| Crystal | Symmetry | System | Method | Theoretical E_g [eV] | lab value |
|---|---|---|---|---|---|
| Sr2ZrPtO6 | I4/m | - | DFT-HSE06 | 3.36 | - |
| KTaO3 | R-3 | - | MS2 | 4.76 | KTaO3 (Pm-3m): band gap = 3.4 eV |
| Al3PAsSb | P3m1 | - | DFT-PBEsol | 0.30 | - |
| K2CdCl2Br2 | I4/mmm | - | vdW-DF-cx | 2.80 | - |
| ordered ScTe0.5Se0.5 | R3m | R3m chemical order, 55% hetero-pairs | DFT-HSE06 | 0.00 | - |
| Sr4Cu4TeSSe4 | P-1 | - | DFT-HSE06 | 2.03 | - |
| L12 TiPd3 | - | -2.4% strain applied along the [111] axis | HSE12s | 0.00 | - |
| Ga2Al4N3As3 | Cm | - | DFT-HSE06 | 0.00 | - |
| SiF4 (silicon(IV) fluoride) | C2/c | in the unit cell of GeF4 | HSE06+D3 | 10.25 | - |
| Pd7Cd | Fm-3m | -2.4% biaxial strain in the (110) plane | HISS | 0.00 | - |
| NbMo | Pm-3m | - | PBEsol+DMFT | 0.00 | - |
| SrPtPb | P-6m2 | - | WC | 0.00 | - |